Simulation summary

magnesium oxide MgO [Fm-3m, No. 225]
functional: derived from r2SCAN and from diffusion Monte Carlo on cohesion (with LDA's fixed nodes)
cohesive energy per volume by diffusion Monte Carlo: 0.554 eV/Å³

B4 C1 [Cm, No. 8]
functional: derived from r2SCAN and from diffusion Monte Carlo on cohesion (with LDA's fixed nodes)
cohesive energy per volume by diffusion Monte Carlo: 0.900 eV/Å³